First-principles data

Calculations on Fe₂Pt₃Ag in #123 with DFT-r2SCAN yield a Fe local moment of 3.34 μ_B.